DFT results

CuCo5Se8 (F-43m) by r2SCAN -> log moment slope with log volume 1.64, hydrostatic bulk modulus 96.4 GPa